First-principles data

r2SCAN+rVV10 run on bare a-Al2O3, C atom (bonded to 3 H and N; one of 2 alike) of intact adsorbed HNMe2, adsorbate coverage of 0.90 per nm² (remark: one small patch, and a learned potential made the glass) finished: bond distance R(C–H) = 1.09 angstrom, bond distance R(C–N) = 1.48 angstrom, vertical distance above the highest heavy atom of the adsorbate-free surface = 1.7 angstrom
rev-vdW-DF2 run on deposition reaction Ir(CH2CHCH2)(CO)3 + 9 H2O → Ir + 6 CO2 + 23/2 H2 (solid Ir, all other species gaseous) (remark: this method missed its lab check, putting depositions too far uphill) finished: reaction energy from total electronic energies = 2.20 eV, Gibbs free energy of reaction at 200 °C and 1 bar partial pressure of each gas = -3.32 eV, Gibbs free energy of reaction at 300 °C and 1 bar partial pressure of each gas = -4.05 eV, Gibbs free energy of reaction at 400 °C and 1 bar partial pressure of each gas = -4.82 eV
r2SCAN meta-GGA run on zirconium(IV) silicate (space group I4_1/amd, No. 141), oxygen vacancy, total magnetic moment 1 μB for q = +1 and 0 μB for q = 0 (remark: one charge is never the lowest (negative U); such values missed their lab check) finished: E(q = +1, Req of q = 0) − E(q = +1, Req of q = +1) = 1.30 eV, S (q = +1, from the q = 0 geometry) = 31, ħω_eff, charge state q = +1, along the +1/0 configuration coordinate = 36 meV, E(q = 0, Req of q = +1) − E(q = 0, Req of q = 0) = 1.29 eV, S (q = 0, from the q = +1 geometry) = 29, ħω_eff, charge state q = 0, along the +1/0 configuration coordinate = 39 meV
PBEsol ΔSCF on r2SCAN+rVV10 geometries run on bare monoclinic ZrO2(-111), F atom (in F4W; bonded to W, and to Zr of the surface; F-W 1.99 Å, F-surface Zr 2.26 Å) of the adsorbed product of the step WF5* → WF4* + F* (earlier: WF6 dissociates at its bond to F), coverage 0.75 per nm² (remark: its lab check passed, but had no case like this; the product may have lower forms) finished: F 1s BE (vs. E_vac of the adsorbate-free surface, one-point calibration to experiment) = 690.71 eV